Calculated properties

amorphous MoO3 with 4.1 OH per nm² (a model of molybdenum's native oxide), reaction Ru(EtCp)(NC4H4) → C11H12NRu* + H* (by C-H scission; Ru(EtCp)(NC4H4) = (ethylcyclopentadienyl)(pyrrolyl)ruthenium), 1.46 nm² cell, gas at 10 Pa / transition-state theory on rev-vdW-DF2//r2SCAN+rVV10 (remark: this method missed its lab check on sticking probabilities; an upper limit; from a constrained structure, not a true saddle; its electronic state is in doubt; one patch of a glass that a learned potential made; with estimated vibrations) / log₁₀ of the net reaction rate per surface site (s⁻¹) at 150 °C, side reactions ignored: -20.9 / log₁₀ of the net reaction rate per surface site (s⁻¹) at 250 °C, side reactions ignored: -16.8 / log₁₀ of the net reaction rate per surface site (s⁻¹) at 350 °C, side reactions ignored: -14.3 / log₁₀ of the net reaction rate per surface site (s⁻¹) at 450 °C, side reactions ignored: -12.6
ordered Hf₀.₅Zr₀.₅O₂ (Cmmm), Naᵢ / DFT-HSE06 (remark: this charge state isn't settled) / shortest Na–O separation, defect charge +1: 2.03 Å / shortest Na–O separation, defect charge -1: 2.04 Å
Ir (Fm3̄m), free-standing 0.67 nm thick (111) film, slab of 3 atomic layers, ordered N adlayer (7.8 atoms/nm²) on the top surface, 300 K, transport along [12̄1] / DFT-r2SCAN (remark: not checked against measurements; the adsorbed layer is unstable against desorbing as molecules) / ballistic conductance per unit width: 11.4 G₀/nm / ballistic conductance per unit cross-sectional area: 1.33 ×10¹⁵ S/m² / (G_bal/A)/(G_bal/A)_bulk: 0.669 / CRTA conductivity divided by the bulk value at identical τ: 0.443 / ballistic conductance relative to the clean film along the same crystal direction: 0.650
gas-phase dissociation AcOnBu⁻ (in loosely held pieces) → CH3CH2CH2CHOC(O)CH3⁻ + H, parent molecule: butyl acetate / ωB97M-V//ωB97X-D3(BJ) (remark: not checked against measurements; the ion is at best metastable) / energy change on dissociation at 0 K: 3.33 eV
the gas-phase dissociative ionization e⁻ + CH2ClCH2Cl → CH2ClCH2 + Cl⁺ + 2 e⁻, parent molecule: 1,2-dichloroethane / PBE0-D3(BJ)//ωB97X-D3(BJ) / 0 K thermochemical limit for the reaction: 16.48 eV
low-density amorphous InGaZnO₄ (4.75 g/cm³), In atom (neighbours O at 2.11, 2.12, 2.14, 2.14 and 2.36 Å; nearest metal Ga at 3.03 Å; 5.39 Å from the defect) at an O vacancy holding one H (charge 0; as H on metal; the missing O was bonded to 1 In, 1 Ga and 1 Zn; nearest metals Zn at 1.7 Å, Ga at 1.9 Å, In at 2.8 Å, Ga at 3.2 Å and Zn at 3.7 Å) / LAK on r2SCAN geometries (remark: not checked against measurements; a learned potential made the glass; it may ionize in a larger cell; the isotropic part lacks core polarization; this form is never the stable one in HSE06) / a_iso(¹¹⁵In): 330 MHz / smallest-magnitude principal value of the ¹¹⁵In hyperfine tensor: 324 MHz / principal value of A(¹¹⁵In) with the second-largest magnitude: 324 MHz / largest-magnitude eigenvalue of the In-115 hyperfine matrix: 343 MHz
one Y atom on free-standing graphene with a six-atom hole (one ring) / HSE06+rVV10 on r2SCAN+rVV10 geometries (remark: the same calculation in r2SCAN+rVV10 missed its lab check) / adsorption energy at the most stable site, relative to the isolated atom (positive = bound): 9.98 eV / energy at the most stable site relative to an adatom on the pristine sheet: -8.29 eV
gas-phase reaction InBr3(AsH3) → InBr3 + AsH3 / a collision-limit estimate on ωB97M(2)//PBE0-D3(BJ) (remark: not checked against measurements) / log₁₀ of the upper-bound high-pressure-limit rate coefficient in s⁻¹ at 200 °C: 11.1 / log₁₀ of the upper-bound high-pressure-limit rate coefficient in s⁻¹ at 300 °C: 12.1 / log₁₀ of the upper-bound high-pressure-limit rate coefficient in s⁻¹ at 400 °C: 12.9
isolated neutral Rh–Hg atom pair, lowest-energy spin-unrestricted solution found / scalar-relativistic r2SCAN / expectation value of the S² operator with the atoms 2.6 Å apart: 3.76
Ta(110)-supported In6 cluster, best structure from the search, no reaction with the substrate / DFT-PBEsol (remark: the same calculation in r2SCAN+rVV10 missed its lab check; a larger cell may hold a lower, longer shape) / binding energy per atom relative to isolated adatoms (positive = bound): 0.32 eV / detachment energy of one atom to an isolated adatom: 0.44 eV / Eb = (E_slab + n E_atom − E_cluster/slab)/n: 3.41 eV / energy to split into supported clusters of 4 and 2 atoms: 0.63 eV / energy to split into supported clusters of 3 and 3 atoms: 0.60 eV
beta-Si₃N₄ (P6₃/m), V_Si, charge -3, spin 1/2, about Cs symmetry, nucleus: N with 3 Si at 1.73 Å, 2.81 Å from the atom with the most spin / DFT-HSE06 / PAW-sphere p spin population of the atom: 0.009 electrons
surface reaction between MoCl₄* and AlH₂* giving AlH₂Cl* and MoCl₃* on molybdenum (110) / RPBE//rev-vdW-DF2 (remark: only an estimate, as no saddle converged) / Ea relative to separately adsorbed reactants: 1.03 eV
amorphous indium gallium zinc oxide with an atomic ratio of In:Ga:Zn = 1:2:1, In atom (neighbours O at 2.08, 2.09, 2.15, 2.28 and 2.31 Å; H at 2.03 Å; nearest metal In at 3.05 Å; 2.03 Å from the defect) with the most spin in its sphere at an O vacancy holding two H (charge +1; as H2; the missing O was bonded to 2 In, 1 Ga and 1 Zn; nearest metals Zn at 2.3 Å, In at 2.3 Å, In at 2.5 Å, Ga at 2.5 Å and In at 3.3 Å) / LAK on r2SCAN geometries (remark: not checked against measurements; a learned potential made the glass; the isotropic part lacks core polarization; this form is never the stable one in HSE06) / a_iso(¹¹⁵In): 1310 MHz / smallest-magnitude principal value of the ¹¹⁵In hyperfine tensor: 1254 MHz / principal value of A(¹¹⁵In) with the second-largest magnitude: 1262 MHz / largest-magnitude eigenvalue of the In-115 hyperfine matrix: 1413 MHz
Si(100)-(2×1) with Cl-saturated dimers (1 Cl on each dimer Si), one impact of a neutral 50 eV Ar atom, incident along the normal, on a line that passes 0.51 Å from Cl 1.9 Å above the top and 0.27 Å from Si at the top, slab at 0 K, depths below the host's highest atom, negative above it / r2SCAN molecular dynamics (remark: one trajectory, not a mean) / substrate kinetic energy Ek at 37.6 fs: 36.86 eV / substrate kinetic energy Ek at 62.5 fs: 32.48 eV / substrate kinetic energy Ek at 142.2 fs: 11.70 eV / substrate kinetic energy Ek at 208.2 fs: 12.75 eV / substrate kinetic energy Ek at 250.2 fs: 14.94 eV / substrate kinetic energy Ek at 292 fs: 15.39 eV
CH3CH(CH3)OH adsorbed on Si-terminated C54-TiSi2(111) / r2SCAN+rVV10//rev-vdW-DF2 (remark: the same calculation in rev-vdW-DF2 missed its lab check on binding energies) / free energy of adsorption with harmonic vibrational contributions at 200 °C and 10 Pa: 0.64 eV / free energy of adsorption with harmonic vibrational contributions at 300 °C and 10 Pa: 0.88 eV / free energy of adsorption with harmonic vibrational contributions at 400 °C and 10 Pa: 1.11 eV
zincite (ZnO), (V_Zn + Al_Zn) complex, charge +1, spin 1, about Cs symmetry, nucleus: O with 4 Zn at 1.95 to 1.98 Å, 3.03 Å from the atom with the most spin, mean of 2 alike / DD-PBE0 on HSE06 geometries / ¹⁷O isotropic hyperfine coupling constant: -1.68 MHz / ¹⁷O axial hyperfine parameter b with A∥ = a + 2b: -2.84 MHz / ¹⁷O quadrupolar coupling constant CQ: -0.60 MHz / Voronoi spin population of the atom: 0.030 electrons